Within r2SCAN, Mn at the Ir(111)/TiN(111) coincidence interface with N-terminated TiN (one solute atom per 1.02 nm², matched at 16:13 surface cells, rotated by 13.9°, TiN strained by 0.8% and 0.8%) (remark: not checked against measurements; an idealized interface, with no sites tried inside the TiN) is found to have a ΔE_seg (free surface) for a solute moving from a bulk Ir substitutional site onto the Ir fracture surface, negative if bound of -1.67 eV.